First-principles data

[PBEsol] FePt2Zn (space group P4/mmm), (001) biaxial strain, ε = -1.2%: D(E) averaged from about 0.2 eV below to about 0.2 eV above EF = 0.485 states/eV per atom, average electron speed at the Fermi level = 5.704 10⁵ m/s, spin polarization around the Fermi energy = -36.52 %, maximum atom-resolved spin moment = 2.936 Bohr magnetons, orbital moment m_orb of the most strongly magnetic element = 0.069 Bohr magnetons, elastic strain energy = 3.466 meV/atom
[r²SCAN] Ba5Sn (space group P4/mmm): D(E) averaged from about 0.2 eV below to about 0.2 eV above EF = 1.403 states/eV per atom, GH = 4.32 GPa, E_VRH = 11.47 GPa, elastic stiffness coefficient c11 = 17.39 GPa, elastic stiffness coefficient c12 = 10.11 GPa, elastic stiffness coefficient c13 = 8.56 GPa
[SOGGA] InGeSb (space group R3m): D(E) averaged from about 0.2 eV below to about 0.2 eV above EF = 0.418 states/eV per atom
[TM] Al4N2AsSb (space group Pmm2): D(E) averaged from about 0.2 eV below to about 0.2 eV above EF = 0.202 states/eV per atom
[BEEF-vdW] Sc2TiO (space group P6_3/mmc): D(E) averaged from about 0.2 eV below to about 0.2 eV above EF = 0.915 states/eV per atom
[r²SCAN] GdPd2Si2 (space group I4/mmm): D(E) averaged from about 0.2 eV below to about 0.2 eV above EF = 0.478 states/eV per atom, spin polarization around the Fermi energy = -10.89 %, maximum atom-resolved spin moment = 6.820 Bohr magnetons
[SOGGA] Heusler FeCo2Ge (space group Fm-3m), (110) biaxial strain, ε = -2% (remark: doubtful: the average over energy may be far from the value at the Fermi level itself, and can even change the other way): D(E) averaged from about 0.2 eV below to about 0.2 eV above EF = 1.169 states/eV per atom
[r2SCAN+D3(BJ)] TaNTe (space group P4/nmm), at the lattice parameters of UNTe: D(E) averaged from about 0.2 eV below to about 0.2 eV above EF = 0.319 states/eV per atom